Calculated properties

Ta2Fe3Co4Pd9 in P4/mmm, neutral Co vacancy, Co-rich; DFT (r2SCAN); formation energy: 2.02 eV
BiAuO2 in P21/m, neutral Bi vacancy, Bi-rich; DFT (r2SCAN); formation energy: 4.53 eV
tetragonal spinel CuRh2O4, neutral vacant O site, oxygen chemical potential at its upper limit; DFT (r2SCAN); formation energy: 2.91 eV
Tl2AgAuHfTe4 in Pccm, orthorhombic, neutral vacant Ag site, silver chemical potential at its upper limit; DFT (r2SCAN); formation energy: 0.77 eV
PdCu2Be6 in Imma, orthorhombic, neutral vacant Cu site, copper chemical potential at its upper limit; r²SCAN+rVV10; formation energy: 2.24 eV
Sr6Ca2As2Te5 in R-3m, rhombohedral, neutral vacant Te site, tellurium chemical potential at its upper limit; r²SCAN+rVV10; formation energy: 4.66 eV
CaHfN2 in R-3m, rhombohedral, neutral vacant N site, nitrogen chemical potential at its upper limit; DFT (r2SCAN); formation energy: 3.61 eV
Li5CoN3 in Pmmn, orthorhombic, neutral vacant N site, nitrogen chemical potential at its upper limit; DFT (r2SCAN); formation energy: 0.58 eV
zinc tin diphosphide in Pmc2_1, orthorhombic, neutral vacant Zn site, zinc chemical potential at its upper limit; DFT (r2SCAN); formation energy: 3.20 eV
Sr2FeTiO6 in P4/mmm, tetragonal, neutral vacant O site, oxygen chemical potential at its upper limit; r²SCAN+U; formation energy: 0.57 eV
K2Li3MnO4 in I41/acd, neutral O vacancy, O-rich; r²SCANh; formation energy: 4.91 eV
Cr5N6 in P6_3/mcm, hexagonal, neutral vacant N site, nitrogen chemical potential at its upper limit; DFT (r2SCAN); formation energy: 1.41 eV
MgNi2O3 in P4/mmm, neutral Ni vacancy, Ni-rich; r²SCAN+U; formation energy: 3.73 eV
NaAg3Th2O6 in C2/m, neutral O vacancy, O-rich; DFT (r2SCAN); formation energy: 4.35 eV
La3Bi5O12 in I-43m, cubic, neutral vacant Bi site, bismuth chemical potential at its upper limit; DFT (r2SCAN); formation energy: 5.68 eV
Mg4Pd12B in Im-3m, cubic, neutral vacant Mg site, magnesium chemical potential at its upper limit; DFT (r2SCAN); formation energy: 3.21 eV
bismuth monosulfide in P-3m1, trigonal, neutral vacant Bi site, bismuth chemical potential at its upper limit; r²SCAN+rVV10; formation energy: 0.71 eV
Zr3Ti6SbO20 in P1, triclinic, neutral vacant Ti site, titanium chemical potential at its upper limit; DFT (r2SCAN); formation energy: 7.46 eV
Ca9Ge2S8 in Cm, monoclinic, neutral vacant S site, sulfur chemical potential at its upper limit; DFT (r2SCAN); formation energy: 3.85 eV
RbHf2N3 in P-3m1, trigonal, neutral vacant N site, nitrogen chemical potential at its upper limit; DFT (r2SCAN); formation energy: 4.06 eV
Sc4AlN3 in Pmmn, orthorhombic, neutral vacant Al site, aluminum chemical potential at its upper limit; DFT (r2SCAN); formation energy: 1.84 eV
K5AgP2 in P6_3/mmc, hexagonal, neutral vacant Ag site, silver chemical potential at its upper limit; DFT (r2SCAN); formation energy: 1.36 eV
Sr4AcAsSe4 in I4/m, tetragonal, neutral vacant Se site, selenium chemical potential at its upper limit; r²SCAN+rVV10; formation energy: 5.24 eV
ScHfZn4 in F-43m, cubic, neutral vacant Zn site, zinc chemical potential at its upper limit; DFT (r2SCAN); formation energy: 1.93 eV
La2NdCuAl2O9 in P-3c1, trigonal, neutral vacant O site, oxygen chemical potential at its upper limit; DFT (r2SCAN); formation energy: 2.22 eV
Na3H5Se4O16 in P-1, triclinic, neutral vacant O site, oxygen chemical potential at its upper limit; DFT (r2SCAN); formation energy: 0.51 eV
nickel(II) aluminate in Pnma, orthorhombic, neutral vacant O site, oxygen chemical potential at its upper limit; r²SCAN+U; formation energy: 6.11 eV
Ba2CaOsO6 in Fm-3m, neutral O vacancy, O-rich; DFT-PBEsol; formation energy: 3.87 eV
RbSbS3 in Pca2_1, orthorhombic, neutral vacant Sb site, antimony chemical potential at its upper limit; r²SCAN+rVV10; formation energy: 1.62 eV
KNa3Al4Te6 in C2/m, monoclinic, neutral vacant Al site, aluminum chemical potential at its upper limit; DFT (r2SCAN); formation energy: 1.95 eV
RbCaAu2As2 in P-6m2, hexagonal, neutral vacant Ca site, calcium chemical potential at its upper limit; DFT (r2SCAN); formation energy: 3.80 eV
Sc3Ti2N5 in R-3m, neutral N vacancy, N-rich; DFT (r2SCAN); formation energy: 3.74 eV